ZnIn$_{2}$SnO$_{6}$ [R3] (300 K) was studied in DFT-r2SCAN, where its lattice thermal conductivity within one 100 nm grain (a) equals 4.3 W/(m K), its lattice thermal conductivity within one 100 nm grain (b) equals 4.3 W/(m K) and its lattice thermal conductivity within one 100 nm grain (c) equals 4.0 W/(m K).

Within DFT-r2SCAN, CaMg$_{2}$Ga$_{2}$N$_{4}$ [Cm] (300 K) is found to have a lattice thermal conductivity within one 100 nm grain (a) of 4.2 W/(m K), a lattice thermal conductivity within one 100 nm grain (b) of 9.8 W/(m K) and a lattice thermal conductivity within one 100 nm grain (c) of 4.8 W/(m K).

YMnS$_{3}$ [Pnma] (300 K) was studied in DFT-r2SCAN, where its lattice thermal conductivity within one 100 nm grain (a) equals 1.4 W/(m K), its lattice thermal conductivity within one 100 nm grain (b) equals 1.6 W/(m K) and its lattice thermal conductivity within one 100 nm grain (c) equals 1.3 W/(m K).

NaPdPS4 [I4/mcm] (at 300 K) was studied in DFT-r2SCAN, where its lattice thermal conductivity within one 100 nm grain (a) equals 0.52 W/(m K), its lattice thermal conductivity within one 100 nm grain (b) equals 0.52 W/(m K) and its lattice thermal conductivity within one 100 nm grain (c) equals 3.5 W/(m K).

Within r2SCAN+U, BaGd$_{2}$NiO$_{5}$ [Immm] (300 K) is found to have a lattice thermal conductivity within one 100 nm grain (a) of 3.1 W/(m K), a lattice thermal conductivity within one 100 nm grain (b) of 2.4 W/(m K) and a lattice thermal conductivity within one 100 nm grain (c) of 1.8 W/(m K).

Ca$_{2}$N$_{2}$F [C2/c] (600 K) was studied in DFT-r2SCAN (remark: metallic, and in good metals electrons carry most of the heat; the lattice part leaves out scattering by electrons, so may be too high), where its lattice thermal conductivity within one 100 nm grain (a) equals 2.6 W/(m K), its lattice thermal conductivity within one 100 nm grain (b) equals 3.0 W/(m K) and its lattice thermal conductivity within one 100 nm grain (c) equals 3.9 W/(m K).

B6C [R-3m] (at 300 K) was studied in DFT-r2SCAN, where its lattice thermal conductivity within one 100 nm grain (a) equals 47 W/(m K), its lattice thermal conductivity within one 100 nm grain (b) equals 47 W/(m K) and its lattice thermal conductivity within one 100 nm grain (c) equals 30 W/(m K).

Within DFT-r2SCAN, Li$_{2}$VO$_{2}$(PO$_{4}$) [Pna2$_{1}$] (300 K) is found to have a lattice thermal conductivity within one 100 nm grain (a) of 1.3 W/(m K), a lattice thermal conductivity within one 100 nm grain (b) of 2.4 W/(m K) and a lattice thermal conductivity within one 100 nm grain (c) of 2.2 W/(m K).

Within DFT-r2SCAN, La$_{2}$ScTaO$_{7}$ [Imma] (300 K) is found to have a lattice thermal conductivity within one 100 nm grain (a) of 1.8 W/(m K), a lattice thermal conductivity within one 100 nm grain (b) of 1.9 W/(m K) and a lattice thermal conductivity within one 100 nm grain (c) of 1.4 W/(m K).

Within r2SCAN+rVV10, manganese thiophosphate [R$\bar{3}$] (300 K) is found to have a lattice thermal conductivity within one 100 nm grain (a) of 4.1 W/(m K), a lattice thermal conductivity within one 100 nm grain (b) of 4.1 W/(m K) and a lattice thermal conductivity within one 100 nm grain (c) of 0.79 W/(m K).

Within DFT-r2SCAN, BiCuZrS$_{4}$ [Imma] (300 K) is found to have a lattice thermal conductivity within one 100 nm grain (a) of 1.5 W/(m K), a lattice thermal conductivity within one 100 nm grain (b) of 1.3 W/(m K) and a lattice thermal conductivity within one 100 nm grain (c) of 1.4 W/(m K).

K$_{3}$Ta$_{3}$O$_{6}$(BO$_{3}$)$_{2}$ [P$\bar{6}$2m] (300 K) was studied in DFT-r2SCAN, where its lattice thermal conductivity within one 100 nm grain (a) equals 1.2 W/(m K), its lattice thermal conductivity within one 100 nm grain (b) equals 1.2 W/(m K) and its lattice thermal conductivity within one 100 nm grain (c) equals 3.9 W/(m K).

Within DFT-r2SCAN, YScV$_{2}$O$_{8}$ [I$\bar{4}$m2] (300 K) is found to have a lattice thermal conductivity within one 100 nm grain (a) of 2.4 W/(m K), a lattice thermal conductivity within one 100 nm grain (b) of 2.4 W/(m K) and a lattice thermal conductivity within one 100 nm grain (c) of 3.0 W/(m K).

KPtIO$_{6}$ [P312] (300 K) was studied in DFT-r2SCAN, where its lattice thermal conductivity within one 100 nm grain (a) equals 7.8 W/(m K), its lattice thermal conductivity within one 100 nm grain (b) equals 7.8 W/(m K) and its lattice thermal conductivity within one 100 nm grain (c) equals 0.78 W/(m K).

Nd2Te3 [Pnma] (at 600 K) was studied in r2SCAN+rVV10, where its lattice thermal conductivity within one 100 nm grain (a) equals 0.88 W/(m K), its lattice thermal conductivity within one 100 nm grain (b) equals 1.2 W/(m K) and its lattice thermal conductivity within one 100 nm grain (c) equals 0.72 W/(m K).

Within DFT-r2SCAN, Ag$_{2}$ScInO$_{4}$ [P$\bar{3}$m1] (600 K) is found to have a lattice thermal conductivity within one 100 nm grain (a) of 6.0 W/(m K), a lattice thermal conductivity within one 100 nm grain (b) of 6.0 W/(m K) and a lattice thermal conductivity within one 100 nm grain (c) of 7.1 W/(m K).

distrontium divanadate [P$\bar{1}$] (600 K) was studied in DFT-r2SCAN, where its lattice thermal conductivity within one 100 nm grain (a) equals 1.3 W/(m K), its lattice thermal conductivity within one 100 nm grain (b) equals 1.1 W/(m K) and its lattice thermal conductivity within one 100 nm grain (c) equals 0.98 W/(m K).

Y$_{2}$NBr$_{2}$Cl [C2/m] (300 K) was studied in r2SCAN+rVV10, where its lattice thermal conductivity within one 100 nm grain (a) equals 0.93 W/(m K), its lattice thermal conductivity within one 100 nm grain (b) equals 5.2 W/(m K) and its lattice thermal conductivity within one 100 nm grain (c) equals 1.5 W/(m K).

SrPd$_{4}$O$_{8}$ [R$\bar{3}$m] (300 K) was studied in DFT-r2SCAN, where its lattice thermal conductivity within one 100 nm grain (a) equals 8.5 W/(m K), its lattice thermal conductivity within one 100 nm grain (b) equals 8.5 W/(m K) and its lattice thermal conductivity within one 100 nm grain (c) equals 2.3 W/(m K).

Within r2SCAN+U, BaCoTeO$_{6}$ [C2] (600 K) is found to have a lattice thermal conductivity within one 100 nm grain (a) of 3.2 W/(m K), a lattice thermal conductivity within one 100 nm grain (b) of 2.7 W/(m K) and a lattice thermal conductivity within one 100 nm grain (c) of 1.5 W/(m K).

monoclinic CeH2CP2O6 [C2/m, monoclinic] (at a temperature of 300 K) was studied in r2SCAN+U, where its lattice thermal conductivity within one 100 nm grain (a) equals 2.6 W/(m K), its lattice thermal conductivity within one 100 nm grain (b) equals 2.9 W/(m K) and its lattice thermal conductivity within one 100 nm grain (c) equals 3.2 W/(m K).

Within r2SCAN+rVV10, TeSe2 [C2] (at 600 K) is found to have a lattice thermal conductivity within one 100 nm grain (a) of 0.47 W/(m K), a lattice thermal conductivity within one 100 nm grain (b) of 0.68 W/(m K) and a lattice thermal conductivity within one 100 nm grain (c) of 1.5 W/(m K).

MgPtTeO6 [P-31c] (at 300 K) was studied in DFT-r2SCAN, where its lattice thermal conductivity within one 100 nm grain (a) equals 13 W/(m K), its lattice thermal conductivity within one 100 nm grain (b) equals 13 W/(m K) and its lattice thermal conductivity within one 100 nm grain (c) equals 4.0 W/(m K).

Within r2SCAN+U, maricite sodium iron(II) phosphate (600 K) is found to have a lattice thermal conductivity within one 100 nm grain (a) of 1.4 W/(m K), a lattice thermal conductivity within one 100 nm grain (b) of 2.4 W/(m K) and a lattice thermal conductivity within one 100 nm grain (c) of 1.9 W/(m K).

GeSeS [Pmm2] (600 K) was studied in r2SCAN+rVV10, where its lattice thermal conductivity within one 100 nm grain (a) equals 10 W/(m K), its lattice thermal conductivity within one 100 nm grain (b) equals 7.5 W/(m K) and its lattice thermal conductivity within one 100 nm grain (c) equals 0.40 W/(m K).

AgCoRhF6 [P312] (at 300 K) was studied in r2SCAN+U, where its lattice thermal conductivity within one 100 nm grain (a) equals 2.0 W/(m K), its lattice thermal conductivity within one 100 nm grain (b) equals 2.0 W/(m K) and its lattice thermal conductivity within one 100 nm grain (c) equals 0.90 W/(m K).

Within DFT-r2SCAN, Zn$_{2}$TeO$_{5}$ [C2/c] (600 K) is found to have a lattice thermal conductivity within one 100 nm grain (a) of 1.7 W/(m K), a lattice thermal conductivity within one 100 nm grain (b) of 1.5 W/(m K) and a lattice thermal conductivity within one 100 nm grain (c) of 2.2 W/(m K).

Ca$_{8}$P$_{5}$Cl [I$\bar{4}$] (600 K) was studied in DFT-r2SCAN, where its lattice thermal conductivity within one 100 nm grain (a) equals 1.0 W/(m K), its lattice thermal conductivity within one 100 nm grain (b) equals 1.0 W/(m K) and its lattice thermal conductivity within one 100 nm grain (c) equals 1.2 W/(m K).

Within r2SCAN+rVV10, ordered Mg$_{0.5}$Zn$_{0.5}$Se [P3m1] (300 K) is found to have a lattice thermal conductivity within one 100 nm grain (a) of 8.0 W/(m K), a lattice thermal conductivity within one 100 nm grain (b) of 8.0 W/(m K) and a lattice thermal conductivity within one 100 nm grain (c) of 6.0 W/(m K).

CaPt$_{3}$O$_{6}$ [Cmmm] (300 K) was studied in DFT-r2SCAN, where its lattice thermal conductivity within one 100 nm grain (a) equals 17 W/(m K), its lattice thermal conductivity within one 100 nm grain (b) equals 13 W/(m K) and its lattice thermal conductivity within one 100 nm grain (c) equals 24 W/(m K).

Ca$_{8}$Bi$_{3}$Sb$_{3}$ [C2] (300 K) was studied in r2SCAN+rVV10 (remark: metallic, and in good metals electrons carry most of the heat; the lattice part leaves out scattering by electrons, so may be too high), where its lattice thermal conductivity within one 100 nm grain (a) equals 0.82 W/(m K), its lattice thermal conductivity within one 100 nm grain (b) equals 0.79 W/(m K) and its lattice thermal conductivity within one 100 nm grain (c) equals 0.80 W/(m K).

Within r2SCAN+rVV10, Sr2OTe [P4/nmm] (at 600 K) is found to have a lattice thermal conductivity within one 100 nm grain (a) of 2.2 W/(m K), a lattice thermal conductivity within one 100 nm grain (b) of 2.2 W/(m K) and a lattice thermal conductivity within one 100 nm grain (c) of 1.3 W/(m K).